DFT results

Compound  Space group  Case  Theory  Formation enthalpy [eV]
SrLa₃Rh₈  R3m  neutral La vacancy defect (Vac_{La}) (next to 4 La and 12 Rh), relative to the pure elements, supercell of 36 atoms  r2SCAN  2.77